Computed values

When C on O's site next to S on O's site in β-Ga2O3 [C2/m] (charge +1, spin 1/2, on the O site with 3 Ga at a mean 1.91 Å and the O site with 3 Ga at a mean 1.91 Å, about C1 symmetry, nucleus: S with 1 C at 1.75 Å and 2 Ga at 2.23 to 2.35 Å, part of the defect, 1.75 Å from the atom with the most spin) is calculated with HSE (remark: this charge is never the stable one; the isotropic part lacks core polarization), the isotropic ³³S hyperfine coupling a is -1.41 MHz and the axial ³³S hyperfine coupling b (A∥ = a + 2b) is 11.2 MHz.